Computed values

| Compound | Case | Theory | Remark | Mean harmonic wavenumber weighted by IR intensity [cm-1] |
|---|---|---|---|---|
| OH-terminated α-cristobalite SiO2(101) with 4.9 single Si-OH groups per nm² | band of the Si-O stretch of OH bonded to Si (mixed with the bend of OH bonded to Si; motion of the slab's own bonds; 5 modes per cell) at the reacting site before the step Y-O-H* + HfCl4 → Y-O-HfCl3* + HCl (earlier: YCp3 binds at O-H and loses Cp as CpH, then H2O replaces the grafted group's Cp with OH, releasing CpH (twice)), 1.6 nm² cell | DFT-PBEsol | such values missed their lab check in r2SCAN+rVV10; one OH had gained or lost an atom beforehand, which the equation doesn't show | 936 |